First-principles data

We ran PBEsol on Al4N3P (space group P3m1) and found that its incompressibility is 151 GPa. We ran LDA on SiSn (space group P3m1) and found that its formation energy from the elements is 0.17 eV/atom. When In₆PAs₅ (space group Pm) (+1.5% shear, axes [001] and [100]) is calculated with r2SCAN, the theoretical E_gap is 0.19 eV. When ZnSn3O4 (space group I4mm) (+2% uniaxial strain along [001], other dimensions held) is calculated with r2SCAN+D3(BJ), the orientationally averaged effective hole mass (harmonic average) is 1.008 mₑ, the strain energy Es is 0.714 meV/atom and the tension-positive uniaxial stress is 0.654 GPa.